Simulation summary

Compound  Case  Method  Remark  ⁶⁷Zn NMR quadrupolar coupling parameter C_Q [MHz]
non-crystalline InGaZnO$_{4}$  Zn atom (bonded to 5 O; 3.73 Å from the defect) at an O vacancy (charge +2; the missing O was bonded to 1 In, 1 Ga and 2 Zn; nearest metals Ga at 2.0 Å, Zn at 2.1 Å, Zn at 2.2 Å, In at 2.4 Å and Ga at 3.5 Å)  LAK on r²SCAN geometries  such values missed their lab check; a learned potential made the glass  -21.9
a-In–Ga–Zn–O with cation ratio In:Ga:Zn = 2:1:1  Zn atom (bonded to 4 O at 1.94 to 2.05 Å), quenched structure 6, no defects  LAK on r²SCAN geometries  such values missed their lab check; a learned potential made the glass; the sign means little, as η is near 1  -22.2